crystal & symmetry & case & theory & result \\
\hline
titanium monotelluride & No. 62 & chlorine at the tellurium position, 1 in 16 & r2SCAN & energy of substitution -0.1 eV \\
C$_2$NTi$_6$ & No. 136 & (100) face, 9.9 Å film & r2SCAN & DOS near E$_F$ (about ±0.2 eV) 0.613 states/eV per atom \\
Co4Al3Ge & Pmmm & Fe substituting for Co (next to 8 Al), 1 in 16 & PBEsol & energy of substitution 0.3 eV \\
potassium carbodiimide & No. 12 & (100) face, 10.9 Å film & HSE06 & CBM depth below vacuum 1.0 eV \\
CsK5H4F2 & C2/m & - & PBEsol & formation energy per atom -1.0 eV/atom \\
CaCu$_2$Sr$_2$ & No. 127 & neutral missing calcium atom, 30-atom cell & HSE06 & DOS near E$_F$ (about ±0.4 eV) 0.541 states/eV per atom \\
Mo$_2$V & No. 139 & - & PBEsol & DOS near E$_F$ (about ±0.4 eV) 0.579 states/eV per atom \\
iridium pernitride & No. 14 & aluminum at the nitrogen position (site 1 of 2), 1 in 24 & PBEsol & energy of substitution 2.9 eV \\
Co$_9$IrRu$_4$ & No. 156 & - & PBEsol & unit cell dimension a 2.593 Å; c-axis lattice parameter 28.07 Å \\
Fe2Co3Pt3 & Pmmm & Al substituting for Fe, 1 in 8 & PET-OMat-S (machine-learned potential) & energy of substitution -1.3 eV \\
Pd$_5$S$_2$ & No. 2 & neutral missing sulfur atom, 28-atom cell, S-rich & PBEsol & E$_{form}$ 1.7 eV \\
chalcopyrite-type CuN$_2$P & - & molybdenum at the phosphorus position, 6.25% Mo & HLE17 & net spin magnetic moment per cell 1 Bohr magnetons \\